A surface Rh atom (bonded to H and 9 Rh, and to C of the adsorbate; 0.1 Å above the adsorbate-free surface's top heavy atom; one of 2 alike) beside the adsorbed product of the step Me* → CH2* + H* (earlier: Me is adsorbed alone) on bare (111)-oriented rhodium surface (coverage 1.01 per nm²) was studied in PBEsol ΔSCF on r2SCAN+rVV10 geometries (remark: the product may have lower forms), where its Rh 3d5/2 BE (vs. E_F, one-point calibration to experiment) equals 307.09 eV and its Rh 3d5/2 core-level shift with respect to the substrate line equals -0.13 eV.